Simulation summary

La2RhBi4 (space group P-4m2, tetragonal) was studied in r2SCAN+rVV10, where its λ_dip (reflectance) equals 450 nm and its reflectance at the dip equals 37 %.

W2TeSe3 (space group P3m1, trigonal) was studied in r2SCAN+rVV10, where its E(VB) − E(VB−1) equals 0.37 eV.

Sr2Ru2Ge2C (space group C2/m, monoclinic) was studied in r2SCAN (remark: metallic, and in good metals electrons carry most of the heat), where its bulk modulus divided by modulus of rigidity equals 1.62, its speed of longitudinal sound waves equals 4.38 km/s, its transverse elastic wave velocity v_t equals 2.55 km/s, its Debye velocity equals 2.83 km/s, its Θ_D equals 308 K and its minimal lattice thermal conductivity (k_min) equals 0.71 W/(m K).

Within r2SCAN+U, MnSb3(PO4)6 (space group P1, triclinic) is found to have a bulk modulus divided by modulus of rigidity of 1.82, a speed of longitudinal sound waves of 5.80 km/s, a transverse elastic wave velocity v_t of 3.27 km/s, a Debye velocity of 3.63 km/s, a Θ_D of 460 K and a minimal lattice thermal conductivity (k_min) of 1.2 W/(m K).